Simulation summary

the gas-phase dissociative ionization e⁻ + VO(OiPr)2 → V(OiPr)2⁺ + O + 2 e⁻ by B2GP-PLYP-D3(BJ)//ωB97X-D3(BJ) (remark: not checked against measurements) → thermochemical threshold energy at 0 K 13.12 eV
amorphous In-Ga-Zn-O (In:Ga:Zn = 5:1:3), O atom (of a hydroxyl; neighbours In at 2.21 Å (which has 6 O), In at 2.25 Å (5 O), In at 2.37 Å (6 O); H at 1.000 Å; 1.0 Å from the defect) at interstitial H (charge +1; as a hydroxyl; nearest metals Zn at 2.3 Å, In at 2.6 Å, In at 2.7 Å, In at 2.8 Å and In at 2.9 Å) by LAK ΔSCF on r2SCAN geometries (remark: a learned potential made the glass; without the cell's charged background, about 0.2 eV higher per unit of positive charge) → core-level O 1s binding-energy shift (relative to its element's mean in the defect-free film) 1.03 eV
MoH2Cp2 adsorbed on Mo/N-terminated β-Mo2N(001) by RPBE//rev-vdW-DF2 (remark: the same calculation in rev-vdW-DF2 missed its lab check on binding energies) → harmonic free energy of adsorption at 10 Pa (200 °C) 0.00 eV, harmonic free energy of adsorption at 10 Pa (300 °C) 0.29 eV, harmonic free energy of adsorption at 10 Pa (400 °C) 0.59 eV
hydrogen-containing Σ75 asymmetric boundary (3 -4 0)/(2 -11 10) (52.2° misorientation) in NiAl (CsCl type), lowest arrangement found, 3.25 solute atoms per nm² by LAK + Landauer transport (remark: the same calculation in r2SCAN missed its lab check on pure metals' clean boundaries; may not be converged) → specific resistance added to the clean boundary's 0.034 fΩ m², specific resistance 0.812 fΩ m², mean electron reflection probability (incident from the (3 -4 0) grain) 45.2 %, mean electron reflection probability (incident from the (2 -11 10) grain) 45.8 %, Landauer conductance per area 0.5607 ×10¹⁵ S/m²
hydroxylated alpha-Al2O3 (0001) carrying 15.3 × 10¹⁴ bridging OH/cm², band of the C-H stretch of CH bonded to two C (the higher in wavenumber of 2 such; one mode per cell) at the reacting site after the step O-H* + Hf(MeCp)2Me(OMe) → O-Hf(MeCp)2(OMe)* + CH4, 1.4 nm² cell by r2SCAN+rVV10 (remark: the product may have lower forms) → mean length of the stretching bonds 1.081 Å, Cartesian force constant between the bond's two atoms (along the bond) 33.1 eV/Å²
gas-phase reaction Si(CH2SiMe3)(OMe)3 → Si(OMe)3 + CH2SiMe3 by ωB97M-V//PBE0-D3(BJ) → bond dissociation enthalpy at 298 K 422.0 kJ/mol, Gibbs energy of reaction at 298 K and 1 bar 359 kJ/mol, Gibbs energy of reaction at 500 K and 1 bar 315 kJ/mol, Gibbs energy of reaction at 700 K and 1 bar 272 kJ/mol
(100)-oriented Si0.5Ge0.5 in the 2×1 dimer reconstruction with one chemisorbed H at every dimer atom, F atom (in F4S, which has no bond to the surface; bonded to S; F-S 1.69 Å; one of 2 alike) of reacted SF6 (split into F4S (with no bond to the surface) and 2 × F (on Si)), coverage 0.82 per nm² by HSE06 ΔSCF on r2SCAN+rVV10 geometries (remark: not checked against measurements; one random arrangement of the alloy; other products may be lower; less sure, as electrons probably drifted into a level that the hole pulls down) → core-level F 1s binding-energy shift (relative to F bonded to S in gaseous SF6) -4.34 eV
cubic carbon (C) in Fd-3m, #227, recoiling C atom, bonded to 4 C, 184-atom cell at 0 K, kicked along [-0.04 -0.73 1], 35° from pointing at a bonded neighbour, on a line that passes 0.4 Å from the C atom 2.5 Å ahead by r2SCAN molecular dynamics (remark: not checked against measurements) → threshold displacement energy (for any lasting damage) 26.0 eV, threshold displacement energy (for a Frenkel pair, not necessarily of the struck atom) 59.0 eV